Calculations on Ta(NH3)Cl2* → TaCl2* + NH3* on the N-terminated ε-TaN(10-11) surface with harmonic transition-state theory on optB88-vdW//rev-vdW-DF2 (remark: the same calculation in rev-vdW-DF2 missed its lab check on barriers; the barrier may be too low, as DFT didn't follow the whole path) yield a log10(kf/s⁻¹) at 200 °C of 8.1, a log10(kf/s⁻¹) at 300 °C of 8.9, a log10(kf/s⁻¹) at 400 °C of 9.4 and a common logarithm of the rate constant of the back reaction in s⁻¹ per site, at 300 °C and unit coverages of 4.2.
Calculations on oxygen vacancy (V_O) close to the interface between amorphous Al2O3 and amorphous SiO2 (site in the amorphous Al2O3 film, 3.7 Å off interface 1, CN = 3 (Al)) with r²SCAN (remark: one site in one model; a metastable level in HSE06; includes a wider rearrangement of the stack; not converged with the cell's size; a lower structure may be missing; the same calculation in HSE06 missed its lab check) yield a thermodynamic transition level ε(+2/+1) relative to the valence band maximum of amorphous Al2O3 of 3.44 eV.
Calculations on adsorbed O3 on the Si0.5Ge0.5(100)-2×1 surface with singly Cl-terminated dimers (one Cl per dimer atom) (molecular adsorbate, areal density 0.82 nm⁻²) with ωB97M-V//r²SCAN+rVV10 (remark: not checked against measurements; one random arrangement of the alloy; at best metastable, as a reacted form is lower in r2SCAN+rVV10; a bond of the surface opens) yield an E_ads (negative for stable adsorption) of -1.79 eV.
Calculations on Ti–Br bond scission on electron attachment to gas-phase TiBr giving Ti⁻ and neutral Br with B2GP-PLYP-D3(BJ)//ωB97X-D3(BJ) (remark: not checked against measurements; includes a large, rough spin-orbit shift) yield a thermodynamic threshold energy at 0 K of 3.77 eV.
With rev-vdW-DF2, we obtain for an ordered monolayer of the phosphonic acid C2H7O3P (R-PO(OH)2 → RPO3H* + H*, R = ethyl, H* on a surface anion) on clean (-111) surface of monoclinic HfO2 (remark: this kind of calculation missed its lab check; at one density or more, a proton has passed between the heads, so the equation gives their average form; at one density or more, protons moved, so the layer isn't quite the equation's product) a surface density that minimises the energy per molecule, of the two values 2.29 and 4.58 of 2.29 molecules/nm².
Calculations on the gas-phase reaction SiH3(dmae) → SiH3 + dmae (dmae: 2-dimethylaminoethoxo) with PBE0-D3(BJ) (remark: not checked against measurements) yield a bond dissociation enthalpy, ΔH_298 of 427.8 kJ/mol and an entropy of reaction, ΔS_rxn (T = 298 K, P = 1 bar) of 182 J/(mol K).
Calculations on the recoil ejection of O from the surface of α-cristobalite SiO2(101) with 4.9 Si-H per nm² (kick along the outward normal to the O atom, which has 2 O-Si bonds to the surface and lies 1.34 Å below the highest atom, 1.63 nm² cell at 0 K) with r²SCAN+rVV10 on r²SCAN geometries (remark: not checked against measurements) yield an energy required to fully detach neutral O without re-optimisation of any atomic positions of 9.57 eV.
With RPBE//rev-vdW-DF2, we obtain for CCCCC(ads) → CCC(ads) + C2(ads) on mixed-terminated (Ni/Si) NiSi(111) (remark: the surface itself rearranges) an Ea from the adsorbed reactant of 1.39 eV.
With r²SCAN, we obtain for defect complex of an oxygen vacancy and an added nitrogen atom near the a-HfO2/a-InGa3Zn2O8 heterointerface (depth in a-HfO2 = 0.1 Å, relative to interface 2) (remark: one site in one model; the glass itself may hold the carrier; includes a wider rearrangement of the stack; its depth differs with its charge; the same calculation in HSE06 missed its lab check) a thermodynamic transition level ε(+4/+1) relative to the valence band maximum of amorphous InGa3Zn2O8 of 1.09 eV.
Calculations on the gas-phase dissociative electron attachment e⁻ + NiCl(OH) → NiCl⁻ + OH with r²SCAN-D4//ωB97X-D3(BJ) (remark: not checked against measurements; a ground state's spin is unsure) yield a thermodynamic threshold energy at 0 K of 2.46 eV.
Calculations on slip by 1/3[-1-123] on (11-22) in BeO (P63mc) (between atomic planes 0.86 Å apart) with HSE06 on r²SCAN geometries (remark: not checked against measurements) yield an unstable stacking energy, atoms relaxed laterally as well as along the fault normal of 2939 mJ/m².
With scalar-relativistic PBE0, we obtain for an isolated neutral Se–Te atom pair (lowest electronic state found, head-on collision, vs. center-of-mass energy) (remark: not checked against measurements) a closest-approach distance at 1000 eV of 0.673 angstrom and a closest-approach distance at 3000 eV of 0.4741 angstrom.